{"formula": "iridium", "sg": "Fm-3m", "case": "free-standing (111) nanofilm (thickness 1.78 nm), slab of 8 atomic layers, ordered F adlayer (7.8 atoms/nm²) on the top surface, 300 K, transport along [10-1]", "xc": "PBEsol + non-self-consistent spin-orbit coupling on rescaled r²SCAN geometries", "remark": "not checked against measurements", "conductance per unit width in the ballistic limit [G₀/nm]": 30.5, "ballistic electrical conductance divided by cross-section area [×10¹⁵ S/m²]": 1.33, "ballistic conductance per unit area relative to bulk": 0.687, "electrical conductivity normalized to the bulk value for the same constant relaxation time": 0.478, "ballistic conductance normalized to the clean-film value in the same crystallographic direction": 0.808}